CuInP2S6-type CuSbP2S6 monolayer, in a form with no polar shift, on the polar form's lattice by GGA-PBEsol (remark: not checked against measurements) -> energy relative to the polar form 194.40 meV per 10-atom cell
CuInP2S6-type CuAlP2Se6 monolayer, in a form with no polar shift, on the polar form's lattice by GGA-PBEsol (remark: not checked against measurements) -> energy relative to the polar form 0.73 meV per 10-atom cell
a CuInP2S6-type monolayer of CuLaP2S6, in a form with the mobile ion in the middle plane, moved towards the phosphorus, on the polar form's lattice by DFT-LDA (remark: not checked against measurements) -> energy relative to the polar form 238.37 meV per 10-atom cell